First-principles data

Compound, Space group, System, Theory, Remark, Surface energy [J/m2]
rhombohedral lead zirconate (02-21) surface, R3c, -, r2SCAN, -, 1.08
niobium diboride (NbB2), P-3m1, (0001) slab, PBEsol, -, 0.81
Ru3Ni2La (11-21) surface, P6/mmm, -, r2SCAN, -, 1.94
FeO(ClO4), C2/c, (010) surface, r²SCAN+U+rVV10, -, 0.28
B2 RuAl, Pm-3m, (100) surface, PBEsol, -, 2.93
Sc6GeTe5 (131) surface, C2/m, -, r2SCAN, -, 0.48
Hf3UC4 (100) surface, Pm-3m, -, r2SCAN, -, 1.49
Pd4Lu3 (14-50) surface, R-3, -, r²SCAN+rVV10, -, 1.51
V5B6 (018) surface, Pmma, -, r2SCAN, -, 3.60
Ga2NiSc2 (113) surface, Amm2, spin polarization neglected, r2SCAN, -, 1.38
MgTlLiNaSbSe4 (0001) surface, P6_3mc, -, r2SCAN, may be polar, 0.21
Ca3(AsO4)2, R-3c, (02-21) surface, r2SCAN, -, 0.89
Hf4Ta2PbB8Bi (001) surface, Imm2, -, r2SCAN, -, 0.09
Y2CaSe4 (111) surface, I-42d, -, r²SCAN+rVV10, perhaps lowered by a distortion, 0.81
Ti3C (01-17) surface, P-3m1, -, PBEsol, -, 2.02
La2Sn3Bi5, Cmmm, (010) surface, r2SCAN, -, 0.14